According to r2SCAN+rVV10, 2H-SiC in P63mc has a ρ of 3.23 g/cm3, an E_compound − E_competing phases of -319 meV/atom and an atomization energy per atom of 6.58 eV atom⁻¹. As measured, SiC (P63mc) has a density of 3.18 g/cm³ (α (2H), single crystal, whiskers). As measured, SiC (phase not stated) has a cohesive energy of 1230 kJ/mol (298 K, enthalpy of atomization at 25 C).
At the r2SCAN level, Pd2OCl2 in I41/amd shows a ρ of 4.97 g/cm3, an E_compound − E_competing phases of 26 meV/atom and an atomization energy per atom of 3.34 eV atom⁻¹.
At the r2SCAN level, Pr₈Ni₄O₁₇ in C2 shows a ρ of 7.34 g/cm3 and an E_compound − E_competing phases of 26 meV/atom.
According to r2SCAN, Fe7Al6 in P-1 has a ρ of 5.79 g/cm3, an E_compound − E_competing phases of 89 meV/atom, an atomization energy per atom of 4.32 eV atom⁻¹ and a DOS at E_F of 0.54 per eV per atom.
At the r2SCAN+rVV10 level, ordered Hg₀.₅Zn₀.₅Br₂ in R3̄m shows a ρ of 5.97 g/cm3, an E_compound − E_competing phases of 50 meV/atom and an atomization energy per atom of 2.12 eV atom⁻¹.
At the r2SCAN level, chalcopyrite CuAlTe₂ shows a ρ of 5.24 g/cm3 and an atomization energy per atom of 3.43 eV atom⁻¹. In the lab, CuAlTe2 (I-42d) shows a density of 5.5 g/cm³ (chalcopyrite).
At the r2SCAN+rVV10 level, ordered Cs₀.₇₅K₀.₂₅Se in Immm shows a ρ of 3.76 g/cm3, an E_compound − E_competing phases of 76 meV/atom and an atomization energy per atom of 2.84 eV atom⁻¹.
At the r2SCAN level, La6YCd in P4mm shows a ρ of 6.03 g/cm3, an atomization energy per atom of 3.72 eV atom⁻¹ and a DOS at E_F of 0.86 per eV per atom.